- AlN in P6_3mc, #186, Frank-Shockley partial with b = 1/6⟨20-23⟩, b = 1/6⟨2-203⟩, line direction ⟨11-20⟩, stacking fault on (0001), lowest-energy core structure found, dislocation dipole array with core separation 16 Å: r2SCAN (remark: not checked against measurements) shortest Al-N bond (at the Al core) 1.82 Å, longest Al-N bond (at the Al core) 2.11 Å, Al-Al bond length (at the Al core) 2.55 Å